First-principles data

Task: estimate the r2SCAN+rVV10 result for polar orthorhombic (Pca21) HfO2 with Sn on 6.25% of the cation sites ((001) film at +2% biaxial strain, one quasi-random Hf30Sn2O64 cell, uniform polarization reversal with oxygen crossing the cation planes, through Pbcm).
Answer: mean travel of the anions relative to the cations 0.753 Å and effective charge of an anion over its travel -2.10 e

Q: What does rev-vdW-DF2 give for the band of the Si-O stretch of O bonded to Hf and Si (mixed with the antisymmetric Hf-O stretch of O bonded to Hf and Si; the lower in wavenumber of 2 such; one mode per cell) at the reacting site before the step (O)2HfCl2* + H2O → (O)2HfCl(OH)* + HCl (earlier: HfCl4 binds at O-H and loses Cl as HCl, then the grafted group loses Cl as HCl to another O-H) on amorphous SiO2 with 4.1 OH per nm² (1.5 nm² cell) (remark: not checked against measurements; one small patch, and a learned potential made the glass)?
A: The infrared intensity (per cell, field normal to the surface) is 18 km/mol.

Task: estimate the BEEF-vdW on rev-vdW-DF2 geometries result for an ordered monolayer of the carboxylic acid C19H38O2 (R-COOH → RCOO* + ½ H2, R = octadecyl) on bare WC(0001), ending in W (4.55 molecules per nm², 1 per cell) (remark: this kind of calculation missed its lab check; such changes were mostly too negative; a carboxylate has bent over, and binds through its carbon too).
Answer: change in work function on coating -0.49 eV

Q: What does LAK on r2SCAN geometries give for an H atom (neighbours Ga at 1.74 Å (which has 3 O), Ga at 1.74 Å (3 O); nearest O at 2.64 and 2.65 Å) at an O vacancy holding one H (charge +1; as H on metal; the missing O was bonded to 2 Ga and 1 Zn; nearest metals Ga at 1.9 Å, Ga at 2.0 Å, Zn at 2.6 Å, Zn at 3.0 Å and Zn at 3.4 Å) in amorphous Ga-Zn mixed oxide with a molar Ga-to-Zn ratio of 1:5 (remark: such values missed their lab check, which had only other elements; a learned potential made the glass)?
A: The quadrupole coupling C_Q of ²H is 0.060 MHz and the field-gradient asymmetry η is 0.44.

Task: estimate the DFT-HSE06 result for Ge_Al–V_N in AlN (net spin 1 μB at charge +1 and 0 μB at charge 0) (remark: such barriers missed their lab check, and real ones can be far lower).
Answer: classical capture barrier from the configuration-coordinate curves (electron capture at charge +1) 0.64 eV, Marcus capture barrier (electron capture at charge +1) 0.61 eV and Marcus capture barrier (hole capture at charge 0) 2.07 eV

Task: estimate the rev-vdW-DF2 result for SiH-covered Si/Ti-terminated Ti₅Si₃(0001) (1.44 nm² cell) (remark: the program warned about an electronic state).
Answer: work function (0.7 per nm²) 4.62 eV, mean Bader charge per adsorbate (0.7 per nm²) -0.73 e, work function (4.2 per nm²) 4.60 eV, work function (13.9 per nm²) 4.43 eV and mean Bader charge per adsorbate (13.9 per nm²) -0.20 e

Q: What does r2SCAN+rVV10 give for the reaction Ti-O + H2 → Ti-H + H-O of one molecule with one Ti-O bond in SrTiO₃ in the amorphous state (at one 1.99 Å bond picked as typical, with the attacked Ti bonded to 5 O, and the leaving O to 2 Ti and 2 Sr at angles of 86°, 97° and 101° to the bond, with the molecule beside it, before it reacts) (remark: a learned potential made the glass)?
A: The distance from the attacked Ti to the leaving O is 2.01 Å, the distance from the attacked Ti to the molecule's attacking H is 4.17 Å, the distance from the molecule's attacking H to the transferred H is 0.75 Å and the distance from the leaving O to the transferred H is 3.85 Å.

Q: What does r2SCAN+rVV10//rev-vdW-DF2 give for the reaction Ir(MeCp)(chd)* + H* → Ir(chd)* + MeCpH* on Ir(100) (MeCpH: 1-methylcyclopentadiene, chd: 1,3-cyclohexadiene) (remark: this method puts whole depositions too far uphill; an adsorbate's ring lies on the surface, and has nearly left its metal)?
A: The reaction energy (each species adsorbed separately) is -0.35 eV.

Task: estimate the binary-encounter-Bethe (BEB) theory on G0W0 levels//ωB97X-D3(BJ) result for gaseous InHCl (name: chlorohydridoindium) (remark: not checked against measurements).
Answer: electron energy at the peak of the ionization cross section 68 eV

Q: What does ωB97M-V//ωB97X-D3(BJ) give for the gas-phase oxidative addition of CH₃CH₂I to CuI to form Cu(C₂H₅)I₂ (remark: this method missed its lab check on transition metals' reaction enthalpies; a species has a lower, rearranged form; the path may end in a higher isomer of the product; a species is a high-lying triplet, not what would really form)?
A: The reaction enthalpy at 298 K is 61.0 kJ/mol, the Gibbs energy of reaction at 100 °C and 1 bar is 101.4 kJ/mol, the Gibbs energy of reaction at 200 °C and 1 bar is 113.7 kJ/mol, the Gibbs energy of reaction at 300 °C and 1 bar is 125.9 kJ/mol and the Gibbs energy of reaction at 400 °C and 1 bar is 138.1 kJ/mol.

Q: What does RPBE-D3//r2SCAN+rVV10 give for XeF₂ adsorbed on silicon (100)-(2×1) with one NH₂ and one H on every dimer, the NH₂ groups lined up on the same side of the row (coverage 0.85 per nm², reacted: split into Xe (unbound) and 2 × F (on Si), 2 Xe-F bonds opened) (remark: not checked against measurements; other products may be lower)?
A: The reactive adsorption energy from the gas (negative if exothermic) is -6.32 eV.

Q: What does DFT-r2SCAN give for a Ga atom (bonded to 4 O at 1.82 to 1.94 Å) in amorphous In-Ga-Zn-O (In:Ga:Zn = 1:3:6) (defect-free, quenched sample 7) (remark: such values missed their lab check; a learned potential made the glass)?
A: The quadrupole coupling C_Q of ⁷¹Ga is 19.4 MHz and the field-gradient asymmetry η is 0.38.

Q: What does rev-vdW-DF2 give for Al(CH₃)₃* on F-precovered Mo(321), 10.8 F nm⁻² (1.11 nm² cell) (remark: a pose with a barely broken bond is lower; an adsorbed state may be short-lived; it may split as it lands)?
A: The longest Al-C bond length within the adsorbate is 1.99 Å.

Task: estimate the ωB97X-D3(BJ) result for the gas-phase protolysis WO2Cl2 + CH3CH(CH3)OH → WO2(CH3CH(CH3)O)Cl + HCl.
Answer: activation entropy at 298 K and 1 bar (from separated reactants, singlet path) -179.3 J/(mol K) and zero-point contribution to the activation enthalpy (from separated reactants, singlet path) -10.0 kJ/mol

Task: estimate the PBEsol on HSE06 geometries result for a Cr_In center in c-In₂O₃ (charge +2, spin 1/2, on the In site with 6 O at a mean 2.19 Å, about C2 symmetry).
Answer: net spin on all the Cr atoms 1.00 electrons, net spin on all the In atoms 0.03 electrons and net spin on all the O atoms -0.03 electrons

Task: estimate the r2SCAN+rVV10 result for the band of the antisymmetric Hf-O stretch of O bonded to three Hf (mixed with the antisymmetric Hf-O stretch of O bonded to two Hf; skeletal bend at Hf bonded to seven O; one mode per cell) at the reacting site after the step O-H* + O-Hf(OH)3* → (O)2Hf(OH)2* + H2O (earlier: HfCl4 binds at O-H and loses Cl as HCl, then H2O replaces the grafted group's Cl with OH, releasing HCl (three times)) on hydroxylated (-111) surface of monoclinic HfO₂ with 2.3 terminal OH/nm² and 2.3 bridging OH/nm² (1.3 nm² cell) (remark: such values missed their lab check in r2SCAN+rVV10; the product may have lower forms).
Answer: harmonic wavenumber 840 cm-1 and harmonic wavenumber with D in place of H 830 cm-1